Computed values

[r2SCAN+rVV10] PdSe2Cl6 (P-1): lattice energy = 160.0 kJ/mol
[r2SCAN with spin-orbit coupling in second variation] CoFe3KO7 (P3): magnetic anisotropy energy density K calculated with the r²SCAN functional = 0.17 MJ/m³, magnetic anisotropy energy (MAE) per magnetic atom calculated with the r²SCAN functional = 0.043 meV, orbital moment m_L of the most magnetic atom calculated with r²SCAN = 0.013 μ_B